First-principles data

We ran r2SCAN meta-GGA on an O atom (bonded to 2 In, 1 Ga and 1 Zn; 3.27 Å from the defect) at interstitial H (charge -1; as H on metal; nearest metals In at 1.8 Å, In at 2.7 Å, Zn at 2.8 Å, Zn at 2.9 Å and Zn at 3.5 Å) in a-In–Ga–Zn–O with cation ratio In:Ga:Zn = 2:1:1 (remark: not checked against measurements; a learned potential made the glass; usually not the lowest form at this charge; without the cell's charged background, about 0.2 eV higher per unit of positive charge; with the core hole its sign may differ) and found that its initial-state contribution to the O 1s binding energy shift from the average over O atoms in the defect-free film is -0.01 eV and its initial-state contribution to the O 1s binding energy shift, referenced to the same atom with no defect present is -0.03 eV. When a C atom (bonded to 3 F and C; C-F 1.32 to 1.41 Å, C-C 1.50 Å) of intact adsorbed hexafluoroacetylacetone (enol) on bare (010) β-Ga2O3 (surface coverage 0.73 nm⁻²) is calculated with r2SCAN on r2SCAN+rVV10 geometries (remark: the surface is metastable, as it has a lower form; at best metastable, as a reacted form is lower; a bond of the surface opens), the ground-state partial charge on C from Bader analysis is 1.82 e. We ran ωB97X-D3(BJ) on gaseous Ti(OMe)4(AsH3)⁺ (doublet, in loosely held pieces, cation of: (arsine)tetramethoxotitanium) and found that its E_ZPE is 5.291 eV. When the band of the wag of CH2 bonded to C and N (mixed with the umbrella of CH3 bonded to C; 5 modes per cell) at the reacting site after the step Si-H* + Hf(NEt2)4 → Si-Hf(NEt2)3* + HNEt2 on Si(100)-(2×1):H with one H bonded to each Si of every dimer (in-plane cell area of 1.2 nm²) is calculated with r2SCAN+rVV10 (remark: not checked against measurements; the product may have lower forms), the per-cell infrared absorption intensity for light polarized normal to the surface is 4.8 km/mol. We ran r2SCAN+rVV10//rev-vdW-DF2 on Ni(cyclo[C(CHCH3)CHCHCHCH])(EtCp) adsorbed on Ni/Si-terminated NiSi(111) precovered with 1.3 (EtCp) per nm² (in-plane cell area 1.54 nm²) (remark: the same calculation in rev-vdW-DF2 missed its lab check on clean surfaces; an adsorbed state may be short-lived) and found that its coverage-induced change in adsorption energy from the clean surface (positive if weaker) is 0.89 eV. When an O atom (bonded to 1 Ga and 2 Zn; 1.85 Å from the defect) at interstitial H (charge +1; as a hydroxyl; nearest metals Zn at 2.2 Å, Zn at 2.4 Å, In at 2.6 Å, Zn at 2.6 Å and Ga at 2.9 Å) in a-In–Ga–Zn–O with cation ratio In:Ga:Zn = 1:3:2 is calculated with r2SCAN meta-GGA (remark: such values missed their lab check; a learned potential made the glass), the NQCC C_Q for ¹⁷O is 5.68 MHz and the quadrupolar asymmetry is 0.13. When the product complex of the gas-phase ligand exchange Sc(MeCp)3 + Al(CH3)3 → Sc(MeCp)2(CH3) + Al(MeCp)(CH3)2 (2S+1 = 1) is calculated with r2SCAN-D4//ωB97X-D3(BJ) (remark: not checked against measurements), the relative enthalpy ΔH at 298 K (isolated reactants taken as zero) is -69.2 kJ/mol. When a niobium–hydrogen defect pair (Nb_W–H_i) in 2H-WSe2 (2H polytype, at the measured lattice, charge 0, C2v symmetry, local vibrational mode: the highest of 4) is calculated with DFT (PBEsol), the harmonic frequency is 1399 cm-1. When polar orthorhombic HfO2 (space group 29) with cation-site Er at 6.25% and compensating O vacancies on 1.56% of the O sublattice (Hf30Er2O63 SQS (one configuration), (111) film strained biaxially by 0%, collective polarization reversal, anions crossing the cation planes, Pbcm-mediated) is calculated with r2SCAN meta-GGA (remark: not checked against measurements), the barrier height for polarization switching is 177.1 meV per formula unit, the end-point energy difference of the switching path (final minus initial) at fixed dopant arrangement is 3.0 meV per formula unit and the half of the polarisation reversal 2P_s along the c-axis is 68.4 μC cm⁻². We ran transition-state theory on RPBE//r2SCAN+rVV10 on the etch step (*O)3Si(OCH3) + HF(g) + HF(g) → (*O)2SiF(OCH3) + *OH + HF(g) (HF breaking the Si-O back bond, with a second HF as the proton's relay) on α-cristobalite SiO2(101) with 4.9 OCH3 per nm² (1.63 nm² cell) (remark: r2SCAN+rVV10 missed its lab check on barriers; the products lie above the transition state) and found that its decadic logarithm of the barrier-crossing rate constant in s⁻¹ from the adsorbed state at 25 °C is -12.2, its decadic logarithm of the barrier-crossing rate constant in s⁻¹ from the adsorbed state at 250 °C is -2.4 and its decadic logarithm of the barrier-crossing rate constant in s⁻¹ from the adsorbed state at 600 °C is 2.8. We ran HSE06 at r2SCAN's lattice on an aluminum–nitrogen defect pair (Al_Sc–N_O) in cubic Sc2O3 (Ia-3) (charge +4, C1 symmetry, local vibrational mode: the 3rd highest of 6 found about its light atoms) (remark: its lab check passed, but had no case like this) and found that its harmonic frequency is 837 cm-1. When the reaction Co(iPr-dad)2(g) + 2 SiCl4(g) + 2 H2(g) → CoSi2(s) + 6 C2H4(g) + 4 HCN(g) + 8 HCl(g) (iPr-dad: 1,4-diisopropyl-1,4-diazabutadiene) is calculated with ωB97M(2) with measured sublimation enthalpies and rev-vdW-DF2's formation energy of the solid (remark: the same calculation in ωB97M-V missed its lab check), the heat of reaction at 298 K (ΔH) is 13.70 eV.